Computed values

Q: What does r²SCAN give for delta-UO3?
A: The density is 6.69 g/cm³, the energy above competing phases is 15 meV/atom and the cohesive energy is 6.72 eV/atom.
Measurements on it find a density of 6.7 g/cm³ (δ, cubic).